At the DFT (PBEsol) level, LiIr(SO4)2 (C2/m) shows an electronic contribution to the dielectric constant of 3.52, a minimum optical phonon frequency at q = 0 of 80 cm-1, a highest phonon frequency at Γ with the non-analytical term correction of 1299 cm-1, a zero-frequency birefringence of 1.49 and a lowest polar phonon frequency of 96 cm-1. According to r2SCAN meta-GGA, BeAs2O6 (P-31m) has an electronic contribution to the dielectric constant of 3.87, a minimum optical phonon frequency at q = 0 of -250 cm-1 and a highest phonon frequency at Γ with the non-analytical term correction of 814 cm-1. According to HSE06 hybrid DFT, KAg(CN)$_2$ (P$\bar{3}$1c) has an electronic contribution to the dielectric constant of 2.24, a minimum optical phonon frequency at q = 0 of 23 cm-1 and a highest phonon frequency at Γ with the non-analytical term correction of 2249 cm-1. At the r2SCAN meta-GGA level, Mg$_2$V$_2$O$_7$ (C2/m) shows an electronic contribution to the dielectric constant of 4.05, a frequency of the lowest-lying optical mode of 74 cm-1, a highest phonon frequency at Γ with the non-analytical term correction of 1033 cm-1 and an inverse effective dielectric constant (1/ε$_∞$ − 1/ε_0) of 0.222.